Simulation summary

a free-standing (010) film of 8 cation layers cut from polar orthorhombic (Pca21) ZrO2, polar axis c, bare; one-shot HSE06 on r2SCAN+rVV10 orbitals and geometries (remark: not checked against measurements; the k-mesh can miss a band edge); ionisation potential averaged over the two faces 8.12 eV; mean electron affinity of the two faces 2.85 eV; theoretical E<sub>gap</sub> (counting any surface states) 5.3 eV
bare ruthenium(0001), reaction Ru(EtCp)(NC4H4) → Ru(EtCp)* + NC4H4* (Ru(EtCp)(NC4H4) = (ethylcyclopentadienyl)(pyrrolyl)ruthenium), cell footprint 1.01 nm²; optB88-vdW//r2SCAN+rVV10 (remark: not checked against measurements); ΔE, separated reactants → adsorbed products -3.54 eV
reaction SiH2Cl2* → SiHCl2* + H* on Ni/Si-terminated NiSi(111) precovered with 1.9 acac per nm², 1.54 nm² cell, acac: acetylacetonate; optB88-vdW//rev-vdW-DF2 (remark: the same calculation in rev-vdW-DF2 missed its lab check on clean surfaces' barriers); activation energy (E<sub>a</sub>) relative to the adsorbed reactant state 0.02 eV; reverse activation barrier from the separately adsorbed products 1.16 eV; transition-state energy relative to the gas-phase reactant -0.46 eV
c-BN, B-site As, neutral point defects, number density 1·10²⁰ cm⁻³; r2SCAN + T-matrix and Boltzmann transport (remark: this method missed its lab check); lattice thermal conductivity κ<sub>L</sub> at 300 K for a boundary mean free path of 20 nm 49.2 W/mK; lattice thermal conductivity κ<sub>L</sub> at 300 K for a boundary mean free path of 100 nm 101 W/mK; lattice thermal conductivity κ<sub>L</sub> at 300 K for a boundary mean free path of 1000 nm 154 W/mK
bare (10-10) face of AlN, Cl atom (in CH3AlCl; bonded to Al, and to Al of the surface) of reacted AlMe2Cl (split into CH3AlCl (on Al and N) and CH3 (on Al)), adsorbed at an areal density of 1.08/nm²; PBEsol ΔSCF on r2SCAN+rVV10 geometries (remark: not checked against measurements; other products may be lower); core-level Cl 2p3/2 binding-energy shift (relative to Cl bonded to Al in gaseous AlMe2Cl) -0.64 eV
amorphous indium gallium zinc oxide with an atomic ratio of In:Ga:Zn = 2:1:2, O atom (bonded to 1 In, 1 Ga and 1 Zn at 1.83 to 2.15 Å), defect-free, melt-quenched sample 2; r2SCAN with semicore states (remark: such values missed their lab check; a learned potential made the glass); ¹⁷O quadrupole coupling constant (C_Q) 5.01 MHz
bare Ru(0001) surface relative to amorphous HfO<sub>2</sub> with 6.7 OH nm⁻², initial uptake of bis(ethylcyclopentadienyl)ruthenium after the inhibitor acetylacetone (enol) (100 Pa; a layer with a one-molecule gap in each cell wherever it stays), under 10 Pa of precursor; transition-state theory on r2SCAN+rVV10 (no better than guessing on published processes) (remark: this method missed its lab check on sticking probabilities; first steps on ideal surfaces, not a film's selectivity; one patch of a glass that a learned potential made; this approach missed its lab check on selectivity; uptake on HfO2 is rough; uptake on Ru(0001) may be too high); decadic logarithm of the uptake rate ratio r(Ru(0001))/r(HfO<sub>2</sub>) at 150 °C 33.5; decadic logarithm of the uptake rate ratio r(Ru(0001))/r(HfO<sub>2</sub>) at 250 °C 28.2; decadic logarithm of the uptake rate ratio r(Ru(0001))/r(HfO<sub>2</sub>) at 350 °C 24.2
amorphous In-Ga-Zn oxide (In:Ga:Zn = 4:1:1), In atom (bonded to 5 O; 3.69 Å from the defect) at an O vacancy holding two H (charge +2; as one H on metal and a hydroxyl; the missing O was bonded to 3 In and 1 Zn; nearest metals Zn at 1.9 Å, In at 2.1 Å, In at 2.2 Å, In at 2.4 Å and In at 3.6 Å); r2SCAN (remark: not checked against measurements; a learned potential made the glass; without the cell's charged background, about 0.2 eV higher per unit of positive charge; with the core hole its sign may differ); initial-state In 1s core-level binding energy shift relative to the In average in the defect-free film -0.30 eV; defect-induced initial-state shift in the In 1s binding energy of the same atom 0.10 eV
a shorted capacitor of tetragonal (P4mm) BaTiO3 (001) between Pd(001) electrodes, 16 cation planes thick, ending in TiO2 below and BaO above, fcc Pd strained to fit the film, abrupt single-domain model, polarized toward the top interface, at the interface that the polarization points toward; r2SCAN+rVV10 (remark: not checked against measurements); d(outermost film cations–first electrode plane) 2.91 Å; buckling of the first electrode layer 0.14 Å; σ<sub>Bader</sub> (electrode half next to the interface) -1.44 e/nm²; ⟨q<sub>Bader</sub>⟩ of the film's outermost O atoms -1.23 e; maximum protrusion of film oxygen beyond the film's outermost cations -0.15 Å
LiNbO<sub>3</sub> (R3c), LiNbO<sub>3</sub> structure, under uniaxial tensile stress along [0001]; RPBE; tensile stress (true) at 1% extension 1.69 GPa; tensile stress (true) at 2.5% extension 4.14 GPa; tensile stress (true) at 5% extension 7.93 GPa; tensile stress (true) at 7.5% extension 11.2 GPa; tensile stress (true) at 10% extension 14.0 GPa
diamond cubic Si (Fd-3m), Ga on Si's site next to In on Si's site, charge -1, spin 1/2, about C3v symmetry, nucleus: Si with 4 Si at 2.35 to 2.36 Å, 3.65 Å from the atom with the most spin, mean of 3 alike; r2SCAN on HSE06 geometries; Voronoi spin population of the atom 0.032 electrons
amorphous In-Ga-Zn oxide (In:Ga:Zn = 1:1:4), O atom (bonded to 1 Ga and 2 Zn; to 1 Ga and 3 Zn without the defect; 3.91 Å from the defect) at an O vacancy (charge 0; the missing O was bonded to 2 In and 2 Zn; nearest metals In at 1.8 Å, In at 2.2 Å, Zn at 2.4 Å, Zn at 3.0 Å and Zn at 3.4 Å); r2SCAN (remark: not checked against measurements; a learned potential made the glass; it may ionize in a larger cell; with the core hole its sign may differ); initial-state O 1s core-level binding energy shift relative to the O average in the defect-free film -0.15 eV; defect-induced initial-state shift in the O 1s binding energy of the same atom -0.16 eV
bare Ru(0001) versus amorphous SiO2 with 4.1 OH per nm², initial uptake of (2,4-dimethylpentadienyl)(ethylcyclopentadienyl)ruthenium after the inhibitor acetylacetone (enol) (100 Pa; a full layer wherever it stays), precursor at 10 Pa; transition-state theory on rev-vdW-DF2//r2SCAN+rVV10 (no better than guessing on published processes) (remark: this method missed its lab check on sticking probabilities; first steps on ideal surfaces, not a film's selectivity; one patch of a glass that a learned potential made; the slab has a lower form; this approach missed its lab check on selectivity; uptake on Ru(0001) may be too high; uptake on SiO2 is rough); decadic logarithm of the uptake rate ratio r(Ru(0001))/r(SiO<sub>2</sub>) at 250 °C -3.4; decadic logarithm of the uptake rate ratio r(Ru(0001))/r(SiO<sub>2</sub>) at 350 °C -3.8
gas-phase reaction HfF<sub>2</sub>Cl⁻ → HfF<sub>2</sub> + Cl⁻; ωB97M-V//ωB97X-D3(BJ) (remark: not checked against measurements; the spin-orbit correction may lower a closed shell slightly too much); energy change on dissociation at 0 K 2.70 eV
As-site-doped GaAs (F-43m) with 8.1×10²⁰ C atoms per cm³ (3.7% of that sublattice), periodic dopants in the neutral charge state, lattice vectors of the r2SCAN-relaxed undoped host, spin-orbit effects omitted; TASK on r2SCAN geometries (remark: not checked against measurements); Fermi energy below the valence band edge for jellium doping of the pure host to the same hole density 0.263 eV
aqueous cleavage of the Si-Br bond of Si(SiH3)3-Br (a cluster model of silicon after a halogen's etch) by water (helped by F⁻), 3 additional explicit H₂O, etchant at 1 mol L⁻¹, associative reaction path; PBE0-D3(BJ)/SMD//B3LYP-D4 (remark: this method missed its lab check; the change with temperature is unreliable; rough, as its top isn't a saddle); per-bond log10 TST rate (rate in s⁻¹) for 1 M etchant at T = 80 °C 6.6
OH-terminated a-SiO<sub>2</sub>, 4.1 OH/nm², etch step (*O)3Si(OH) + HF(g) → (*O)2SiF(OH) + *OH (HF breaking the Si-O back bond), one Si at the site coordinated before the step to O at 1.59, 1.61, 1.64 and 1.65 Å, 1.45 nm² simulation cell; transition-state theory on HSE06-D3(BJ)//r2SCAN+rVV10 (remark: r2SCAN+rVV10 missed its lab check on barriers; a higher saddle may lie on the way; one patch of a glass that a learned potential made; one site of one small amorphous model; the surface is metastable, as it has a lower form); log10(rate/s⁻¹) per free site, from the gas at 1 Torr and 250 °C -5.1; log10(rate/s⁻¹) per free site, from the gas at 1 Torr and 600 °C -2.1; log10 of the surface reaction rate constant in s⁻¹ at 25 °C, from the adsorbed state -11.2; log10 of the surface reaction rate constant in s⁻¹ at 250 °C, from the adsorbed state -1.0; log10 of the surface reaction rate constant in s⁻¹ at 600 °C, from the adsorbed state 4.5
clean (0001) surface of cobalt, O atom (bonded to Mo, and to 3 Co of the surface) of intact adsorbed MoO2Cl2, adsorbed at an areal density of 1.19/nm²; PBEsol ΔSCF on r2SCAN+rVV10 geometries (remark: its lab check passed, but had no case like this; partly dissociated, with a bond stretched by over 18%; at best metastable, as a reacted form is lower); O 1s core-level binding energy relative to E<sub>F</sub> (calibrated against one experimental peak) 530.76 eV
[MoO<sub>3</sub>(C<sub>2</sub>H<sub>4</sub>NO<sub>2</sub>)<sub>2</sub>]²⁻ anion in water, distorted octahedral, singlet, ligand bound by 2 amine N and 1 carboxyl O; ligand, in any protonation state: glycinate; B3LYP-D4/C-PCM with no outer waters; Mo–O coordination distance for the bound carboxyl group 2.211 Å; shortest bond length from Mo to the ligand's amine N 2.334 Å; longest bond length from Mo to the ligand's amine N 2.405 Å; shortest bond length from Mo to oxo 1.746 Å; longest bond length from Mo to oxo 1.751 Å
Mo (Im-3m), N trapped at a vacancy, N next to 5 Mo; r2SCAN; N Bader charge -1.38 e; V<sub>Bader</sub>(N) 10.0 Å³
Si<sub>0.5</sub>Ge<sub>0.5</sub>(100)-(2×1), with one H on each dimer atom, after replacing 1.6 H per nm² by Cl, reaction H(surface) + HCl(g) → Cl(surface) + H2(g), simulation cell with a 1.23 nm² cross-section parallel to the surface; HSE06//r2SCAN+rVV10 (remark: r2SCAN+rVV10 missed its lab check on metals; one random arrangement of the alloy); cumulative average reaction energy up to this coverage, starting from zero -0.67 eV; mean reaction energy between 0.8 nm⁻² and this coverage -0.66 eV
beta-Si<sub>3</sub>N<sub>4</sub>, complex formed by Si-site Ti and a H interstitial, charge -2, spin 1/2, about Cs symmetry, nucleus: Si with 4 N at 1.69 to 1.76 Å, 3.28 Å from the atom with the most spin, mean of 2 alike; HSE06 (remark: the isotropic part lacks core polarization); isotropic hyperfine constant a(²⁹Si) -28.2 MHz; anisotropic ²⁹Si hyperfine constant b (A∥ = a + 2b) -1.21 MHz
two-step thermal ALD of PtSi on the Si termination of PtSi(011) (axis convention b < a < c) with the Pt(CH<sub>2</sub>CHCH<sub>2</sub>)<sub>2</sub> half-cycle followed by the SiH<sub>2</sub>I<sub>2</sub> half-cycle, doses: 10 Pa for 2 s then 100 Pa for 10 s, with 5 s purges; a mean-field microkinetic model on RPBE//rev-vdW-DF2 (worse than guessing on published processes) (remark: this model missed its lab check; growth from the precursor alone may be false; the model has no sink for the precursor's carbon, so any that stays limits growth; some by-products' volatility is assumed; no growth of PtSi, with solid C favoured; that may be false, as this functional puts deposition too far uphill; not yet steady); net areal density of Pt atoms added per cycle at 200 °C 0.00 atoms/nm²; net areal density of Si atoms added per cycle at 200 °C 0.00 atoms/nm²; net areal density of Pt atoms added per cycle at 300 °C 0.00 atoms/nm²; net areal density of Si atoms added per cycle at 300 °C 0.0073 atoms/nm²; net areal density of Pt atoms added per cycle at 400 °C 0.034 atoms/nm²; net areal density of Si atoms added per cycle at 400 °C 0.034 atoms/nm²
bare (110) face of RuAl, Si atom (in C6H18N3Si; bonded to 3 N, and to Ru of the surface) of reacted SiH(NMe2)3 (split into C6H18N3Si (on Ru) and H (on Ru)), adsorbed at an areal density of 1.00/nm²; r2SCAN on r2SCAN+rVV10 geometries (remark: other products may be lower); Q<sub>Bader</sub> of Si (ground state) 2.33 e; net Bader charge of the core-ionized silicon atom, core-hole charge included 1.84 e; Bader electron gain ΔN of the adsorbate in response to core ionization (overestimates the transferred charge) 1.10
a free-standing (112) film of 8 cation layers cut from tetragonal (P42/nmc) HfO2, indexed on a 3.6 × 3.6 × 5.2 Å cell, with 1 × (3 O replaced by 2 N) on each face per 36 Å² cell; r2SCAN on r2SCAN+rVV10 geometries (remark: not checked against measurements; the film left that phase as it relaxed, and what it became depends on the search); excess energy normalised to surface area, averaged over both sides, taking the crystal and free NH<sub>3</sub> and H<sub>2</sub>O at 0 K as zero 3.446 J m-2; excess energy over the bulk monoclinic (P21/c) polymorph and free NH<sub>3</sub> and H<sub>2</sub>O molecules at 0 K 1125.2 meV per cation; reaction energy per 3 O replaced by 2 N in the bare film, consuming NH<sub>3</sub> and releasing H<sub>2</sub>O (negative if favorable) 3.659 eV; unsigned vacuum potential jump ΔV<sub>vac</sub> between opposite faces 0.03 eV
amorphous indium gallium zinc oxide with an atomic ratio of In:Ga:Zn = 2:1:3, Zn atom (bonded to 4 O at 1.94 to 2.04 Å), defect-free, melt-quenched sample 1; r2SCAN (remark: such values missed their lab check; a learned potential made the glass); ⁶⁷Zn quadrupole coupling constant (C_Q) -21.5 MHz; asymmetry η<sub>Q</sub> of the quadrupole coupling tensor 0.42
bcc Ta, Cr at a substitutional site; r2SCAN; m<sub>loc</sub> (solute) 2.5 μB; difference in total spin moment between the defective and perfect supercells, M(defect) − M(perfect) 1.5 μB
gaseous SnH2(C2H4), name: (ethylene)dihydridotin; ωB97M-V without VV10//ωB97X-D3(BJ) (remark: not checked against measurements); isotropic static electronic polarizability 11.9 Å³
a-InGaZnO<sub>4</sub> cooled at a rate of 270 × 10¹² K/s, Zn atom (neighbours O at 1.91, 1.95 and 1.96 Å; H at 1.71 Å; nearest metal Zn at 2.81 Å; 1.71 Å from the defect) at interstitial H (charge 0; as H on metal; nearest metals Zn at 1.7 Å, Zn at 1.9 Å, In at 2.7 Å, Ga at 2.9 Å and Ga at 3.1 Å); LAK on r2SCAN geometries (remark: a learned potential made the glass; the structure isn't a minimum in HSE06; this form is never the stable one in HSE06); s-orbital spin population in the atom's PAW sphere 0.001 electrons; n<sub>p</sub>↑ − n<sub>p</sub>↓ within the atomic PAW sphere 0.026 electrons; net spin of d character in the atom's projector augmented-wave sphere 0.048 electrons
gas-phase ion-pair formation e⁻ + MoCp → Mo⁺ + Cp⁻ + e⁻; CCSD(T)//ωB97X-D3(BJ) (remark: not checked against measurements); thermochemical threshold at 0 K 7.63 eV
one added water molecule (whole or as two hydroxyls) in amorphous In-Ga oxide (In:Ga = 2:1), at a site beside a void where it rests at charge 0 as two hydroxyls, with O bonded to Ga at 1.86 Å, In at 2.16 Å, and O bonded to Ga at 1.87 Å, In at 2.17 Å; DD-PBE0 (remark: a learned potential made the glass; not checked against measurements, and a related check on crystals missed; one site in one model); energy change on splitting the molecule into two hydroxyl groups -0.76 eV
Al(111) with one Al atom 2.4 Å below the surface replaced by Br, bromine relaxes away from the ideal site; r2SCAN+rVV10 on rescaled rev-vdW-DF2 geometries (remark: the same calculation in rev-vdW-DF2 missed its lab check on pure metals; a whole plane shifted sideways, so it may depend on the slab's size); E<sub>sub</sub> (Br from HBr(g) − ½H<sub>2</sub>(g), Al to Al(s)) 2.13 eV; solute segregation energy (zero at the corresponding site 4.7 Å deep, negative where this site is more stable) -0.41 eV